PBEsol run on cubic W6SnPb intermetallic (space group Pm-3, #200), 1/1 superlattice finished: ΔE_f = 0.53 eV atom⁻¹
PET-OMat-S (machine-learned potential) run on cubic PtAg3 intermetallic (space group Pm-3m, #221) finished: ΔE_f = -0.01 eV atom⁻¹
HSE06 run on Sc2VPO8 (space group P2/c), 2 + 2 superlattice finished: ΔE_f = -3.09 eV atom⁻¹
SevenNet-l3i5 (machine-learned potential) run on tetragonal DyCuOSe (space group P4/nmm, #129) finished: ΔE_f = -1.98 eV atom⁻¹
RPA@r2SCAN run on trigonal sodium strontium selenide Na2SrSe2 (space group P-3m1, #164) finished: ΔE_f = -1.71 eV atom⁻¹
LDA run on orthorhombic Ta4ReWCr2 intermetallic (space group Pmm2, #25) (remark: doubtful: it includes the strain energy of another functional's geometry) finished: ΔE_f = -0.11 eV atom⁻¹
r2SCAN run on orthorhombic lanthanum yttrium iridium arsenide LaYIr2As2 (space group Pmm2, #25), 2/2 superlattice finished: ΔE_f = -1.16 eV atom⁻¹
WC run on orthorhombic In3AsSb2 (space group F222, #22) (remark: doubtful: it includes the strain energy of another functional's geometry) finished: ΔE_f = -0.01 eV atom⁻¹
revTPSS run on tetragonal Cs2Cd2PSb (space group P4mm, #99) (remark: doubtful: it includes the strain energy of another functional's geometry) finished: ΔE_f = -0.35 eV atom⁻¹
HSE06 run on monoclinic barium strontium cobalt germanide BaSrCoGe (space group Pm, #6), 1/1 superlattice (remark: doubtful: it includes the strain energy of another functional's geometry) finished: ΔE_f = 0.00 eV atom⁻¹
r2SCAN run on tetragonal Pt2Ni intermetallic (space group I4/mmm, #139) finished: ΔE_f = -0.12 eV atom⁻¹
PET-MAD-S 1.6 (machine-learned potential) run on LiYCu2P2 (space group P-3m1) finished: ΔE_f = -0.91 eV atom⁻¹